zircon-type ZrSiO4, lanthanum-phosphorus pair (La_Zr–P_Si), charge 0, C2v symmetry, local vibrational mode: the only one by HSE06 at r2SCAN's lattice (remark: its lab check passed, but had no case like this; may lie within the host's longitudinal optical band) => ω_harm 1139 1/cm
Q³ α-cristobalite SiO2(101) surface (4.9 SiOH nm⁻²), band of the bend of CH bonded to two C and Ru (mixed with the wag of CH2 bonded to two C; the 3rd highest in wavenumber of 8 such; one mode per cell) at the reacting site after the step Ru(chd)(CO)3 → Ru(chd)(CO)2* + CO (chd = 1,3-cyclohexadiene), 1.6 nm² cell by GGA-PBEsol (remark: such values missed their lab check in r2SCAN+rVV10; the product may have lower forms) => harmonic vibrational wavenumber ν̃ 1114 1/cm
Ru(0001)-(2×2)-O (hcp hollow, 1/4 ML), band of the Hf-N stretch of N bonded to two C and Hf (mixed with the rock of CH3 bonded to N; the higher in wavenumber of 2 such; one mode per cell) at the reacting site after the step Hf(NMe2)4 → Hf(NMe2)3* + NMe2*, 1.0 nm² cell by rev-vdW-DF2 (remark: such values missed their lab check in r2SCAN+rVV10; the product may have lower forms) => harmonic vibrational wavenumber ν̃ 525 1/cm
bare Pt(111), band of the Ru-O stretch of O bonded to Ru (one mode per cell) at the reacting site after the step RuO4 → RuO3* + O*, 1.1 nm² cell by rev-vdW-DF2 (remark: such values missed their lab check in r2SCAN+rVV10; the product may have lower forms) => harmonic vibrational wavenumber ν̃ 928 1/cm
HfO2 (space group Pca21), La on Hf's site next to interstitial H, charge -2, C1 symmetry, local vibrational mode: the 2nd highest of 3 by HSE06 at r2SCAN's lattice => ω_harm 1202 1/cm
β-Si3N4(0001) functionalized with NH2 at 6.0/nm² and NH at 6.0/nm², band of the scissor of NH2 bonded to Si (3 modes per cell) at the reacting site before the step N-H* + Si(nPr)(OMe)3 → N-Si(nPr)(OMe)2* + MeOH, 1.5 nm² cell by GGA-PBEsol (remark: such values missed their lab check in r2SCAN+rVV10) => mean harmonic wavenumber weighted by IR intensity 1442 1/cm
OH-terminated amorphous InGaZnO4 (6.9 OH nm⁻²), band of the torsion of OH bonded to Ga (mixed with the Ga-O stretch of O bonded to two Ga and two Zn; one mode per cell) at the reacting site before the step O-H* + O-ZnEt* → (O)2Zn* + C2H6 (earlier: ZnEt2 binds at O-H and loses Et as C2H6), 1.2 nm² cell by rev-vdW-DF2 (remark: such values missed their lab check in r2SCAN+rVV10; one small patch, and a learned potential made the glass) => harmonic vibrational wavenumber ν̃ 277 1/cm
Si(110) slab with H atoms on the remaining surface sites, band of the umbrella of CH3 bonded to Ge (one mode per cell) at the reacting site before the step CH3* + H* → CH4(g) (at two bonded surface atoms (Ge-CH3 and Ge-H)), 1.3 nm² cell by rev-vdW-DF2 => harmonic vibrational wavenumber ν̃ 1203 1/cm